We ran binary-encounter-Bethe (BEB) theory on G0W0 levels//ωB97X-D3(BJ) on gaseous HfF2(OH)2 (name: difluorodihydroxohafnium) (remark: not checked against measurements) and found that its electron-impact TICS at 15 eV is 0.515 Å², its electron-impact TICS at 20 eV is 2.44 Å², its electron-impact TICS at 30 eV is 5.49 Å², its electron-impact TICS at 50 eV is 8.59 Å², its electron-impact TICS at 70 eV is 9.82 Å² and its electron-impact TICS at 100 eV is 10.3 Å².
When gaseous RhF6 (name: rhodium hexafluoride) is calculated with binary-encounter-Bethe (BEB) theory on G0W0 levels//ωB97X-D3(BJ) (remark: not checked against measurements), the electron-impact TICS at 15 eV is 0.0172 Å², the electron-impact TICS at 20 eV is 1.41 Å², the electron-impact TICS at 30 eV is 4.92 Å², the electron-impact TICS at 50 eV is 8.84 Å², the electron-impact TICS at 70 eV is 10.6 Å² and the electron-impact TICS at 100 eV is 11.5 Å².